Computed values

Calculations on the reaction SiH2* → SiH* + H* on Ru/Si-terminated CsCl-type RuSi(110) with rev-vdW-DF2 (remark: not checked against measurements) yield a ΔE$_{rxn}$ (species adsorbed separately) of 0.11 eV.
With optB88-vdW//rev-vdW-DF2, we obtain for the reaction Rh(CH2CHCH2)* → Rh(CH2CHCH)* + H* on Al/Rh-terminated RhAl(110) (remark: this method puts whole depositions too far uphill) a ΔE$_{rxn}$ (species adsorbed separately) of 0.28 eV.
With rev-vdW-DF2, we obtain for the reaction cyclo[C(CH2CH3)(SiH3)CHCHCHCH]* → cyclo[C(CH2CH3)(SiH2)CHCHCHCH]* + H* on Ni/Si-terminated NiSi(010) (axes b < a < c) (remark: not checked against measurements) a ΔE$_{rxn}$ (species adsorbed separately) of -0.48 eV.
With r²SCAN+rVV10, we obtain for the reaction MoO2Cl2 → MoO2Cl* + Cl* at a full inhibitor layer of diethyl sulfide (bound by Et2S → C2H5S* + C2H5*; 2.6 per nm²) on bare Mo(110) (1.54 nm² cell) (remark: not checked against measurements; the inhibitors move aside, over an unknown barrier) a reaction energy to the adsorbed products, relative to the separated reactants of -3.49 eV.
Calculations on the elementary step CH$_3$CH* + O* → CH$_2$CH* + OH* on Ir(211) with optB88-vdW//rev-vdW-DF2 (remark: not checked against measurements) yield a ΔE$_{rxn}$ (species adsorbed separately) of -0.22 eV.
With r²SCAN+rVV10, we obtain for the reaction Ge-H* + aniline → Ge-NHPh* + H2 on Si$_{0.5}$Ge$_{0.5}$(100)-(2×1):H (1 H per dimer atom) (1.22 nm² surface unit cell) (remark: not checked against measurements; one random arrangement of the alloy) an overall energy change of reaction from isolated reactants to isolated products of -0.04 eV.
With RPBE//rev-vdW-DF2, we obtain for the formation of Si* and Me-amd* from SiN(C(CH$_3$)(NCH$_3$))(CH$_3$)* on the (111) facet of Rh (Me-amd: N,N'-dimethylacetamidinate) (remark: not checked against measurements) a ΔE$_{rxn}$ (species adsorbed separately) of 0.24 eV.
With rev-vdW-DF2, we obtain for the reaction Ru(acac)2(CO)2* + O* → Ru(acac)(CO)2* + CH3C(O)2CHC(CH3)O* on Ru(0001) (acac: acetylacetonate) (remark: this method puts whole depositions too far uphill) a ΔE$_{rxn}$ (species adsorbed separately) of -0.55 eV.